Within transition-state theory on rev-vdW-DF2//r²SCAN+rVV10, the reaction C4H9S* + H* → BuSH at a full inhibitor layer of butanethiol (bound by BuSH + OH* → C4H9S* + H2O; 3.8 per nm²) on HfO2(-111) (monoclinic, hydroxylated, terminal OH 2.3/nm², bridging OH 2.3/nm²) (1.31 nm² periodic slab model) (remark: r2SCAN+rVV10 missed its lab check on layers' densities and losses; the saddle may be that of another motion) is found to have an Arrhenius activation energy for the forward reaction (250 °C) of 0.74 eV, a base-10 logarithm of the forward rate constant in s⁻¹ at 250 °C of 6.0 and a log10 of the back-reaction rate constant in s⁻¹ at 250 °C of 10.6.

Dicobalt hexacarbonyl tert-butylacetylene adsorbed on a full inhibitor layer of aniline (bound by aniline → C6H6N* + ½ H2; 4.5 per nm²), less one molecule per cell, on clean (100) surface of TiN (1.78 nm² periodic slab model) was studied in r²SCAN+rVV10 (remark: not checked against measurements), where its molecular adsorption energy, E(surface + molecule) − E(surface) − E(molecule) equals -0.86 eV.

The reaction [C2H3O2]* + Ru(C6H6)(chd) → [C2H3O2]Ru(C6H6)* + chd (Ru(C6H6)(chd) = (benzene)(1,3-cyclohexadiene)ruthenium) at a full inhibitor layer of acetic acid (bound by AcOH + OH* → C2H3O2* + H2O; 0.7 per nm²) on SiOCH, modeled as methylated amorphous SiO2 with 2.8 Si-CH3 and 1.4 OH per nm² (1.45 nm² supercell, gas pressure 10 Pa) was studied in transition-state theory on optB88-vdW//r²SCAN+rVV10 (remark: not checked against measurements; from a constrained structure, not a true saddle; one patch of a glass that a learned potential made; the products lie above the transition state; the separated products may be too high; the slab may have a lower form; with estimated vibrations), where its log10 of the net rate per site in s⁻¹ at 150 °C, ignoring competing reactions equals -30.6, its log10 of the net rate per site in s⁻¹ at 250 °C, ignoring competing reactions equals -24.1 and its log10 of the net rate per site in s⁻¹ at 350 °C, ignoring competing reactions equals -20.1.